| crystal | symmetry | theory | magnetic moment [Bohr magnetons per atom] |
|---|---|---|---|
| Y2MnFe3S6 | #12 | r2SCAN | 0.00 |
| SbSe2Br7 | #2 | r²SCAN+D4 | 0.00 |
| Li4Yb3SnBi2 | #107 | r²SCAN+rVV10 | 0.00 |
| chalcopyrite CuInS2 | #122 | r²SCAN+rVV10 | 0.00 |